r²SCAN run on Al9Ni2Sr [P6/mmm] finished: vibrational Helmholtz energy A_vib at 50 K = 42 meV per atom, vibrational Helmholtz energy A_vib at 100 K = 40 meV per atom, vibrational Helmholtz energy A_vib at 200 K = 27 meV per atom, vibrational Helmholtz energy A_vib at 298 K = 4 meV per atom, vibrational Helmholtz energy A_vib at 600 K = -107 meV per atom, vibrational Helmholtz energy A_vib at 1000 K = -313 meV per atom
r2SCAN+U run on ordered inverse spinel MnMg2O4, at 300 K finished: lattice component of thermal conductivity (κl) = 26 W/(m·K), isotopically pure lattice thermal conductivity = 26 W/(m·K), lattice thermal conductivity κL for 100 nm grains = 12 W/(m·K), lattice thermal diffusivity αL = 9.0 mm²/s, constant-volume volumetric heat capacity ρc_v = 2.86 MJ/(m³ K), mode-heat-capacity-weighted average anharmonic linewidth as a percentage of frequency = 0.63